Q: What does DFT (r2SCAN) give for Sr5Mg4Ga in P4/mmm?
A: The resistivity times mean free path along worst axis is 25.1 ×10⁻¹⁶ Ω m².

Q: What does r²SCAN+rVV10 give for Cs3GaP2 in P21/c?
A: The mean Bader basin volume (Cs) is 39.9 Å³, the mean Bader basin volume (Ga) is 18.8 Å³ and the mean Bader basin volume (P) is 41.2 Å³.

Task: estimate the r²SCAN+rVV10 result for AgBa8O2 in C2/c, #15.
Answer: elastic constant (C46) 0.6 GPa

Q: What does r²SCAN+U give for La2ZnCoO6 in R-3?
A: The calculated band gap is 1.58 eV.

Q: What does r²SCAN+rVV10 give for BaBi2S6Sn in R3, #146?
A: The gap slope with pressure is -3.1 meV/GPa, the calculated gap slope with log volume is 0.18 eV, the calculated least direct gap slope with log volume is -0.79 eV and the hydrostatic bulk modulus is 55.9 GPa.

Q: What does r²SCAN+rVV10 shifted to the HSE06 gap give for Y4Te2SeS4 in C2/m?
A: The refractive index at long wavelengths is 2.64, the electronic permittivity is 6.95, the refractive index at 589 nm is 2.90, the birefringence at long wavelengths is 0.232, the birefringence at 589 nm is 0.395 and the onset of direct absorption at 1 per μm is 2.43 eV.

Q: What does DFT (r2SCAN) give for BaO6SrZr2 in P4/mmm, #123?
A: The electrons per atom (filled shells, Ba 5p) is 5.9, the band centre from the valence band top (filled shells, Ba 5p) is -10.78 eV, the electrons per atom (filled shells, Zr 4d) is 1.8, the band centre from the valence band top (filled shells, Zr 4d) is -2.84 eV, the electrons per atom (filled shells, O 2p) is 5.1 and the band centre from the valence band top (filled shells, O 2p) is -1.75 eV.

Task: estimate the r²SCAN+rVV10 shifted to the HSE06 gap result for C8H16Cl2N4O2 in P2_1, #4.
Answer: onset of direct absorption at 1 per μm 5.04 eV, calculated onset above band gap 0.25 eV, onset of direct absorption at 10 per μm 5.72 eV, direct absorption at 589 nm 0.00 per μm and efficiency of an ideal solar cell 0.5 μm thick by direct absorption 0.0 %

Task: estimate the r²SCAN+U result for NbNpO6Rb in Imma, #74.
Answer: energy of formation -2.85 eV/atom

Task: estimate the DFT (r2SCAN) result for CuGa2Li4Ni in P-4m2, #115.
Answer: permittivity at 633 nm (ε1) -11 and permittivity at 633 nm (ε2) 9.3

Task: estimate the DFT (r2SCAN) result for BaO6SbSrY in F-43m, #216.
Answer: mean Bader basin volume (Ba) 22.5 Å³, mean Bader basin volume (Sr) 18.0 Å³, mean Bader basin volume (Y) 11.6 Å³, mean Bader basin volume (Sb) 8.6 Å³ and mean Bader basin volume (O) 14.3 Å³

Q: What does DFT (r2SCAN) give for orthorhombic La(CO3)(OH) in P2_12_12_1, #19?
A: The electrons per atom (filled shells, La 5d) is 1.1, the band centre from the valence band top (filled shells, La 5d) is -2.75 eV, the electrons per atom (filled shells, La 4f) is 0.2, the band centre from the valence band top (filled shells, La 4f) is -1.49 eV, the electrons per atom (filled shells, H 1s) is 0.3 and the band centre from the valence band top (filled shells, H 1s) is -4.24 eV.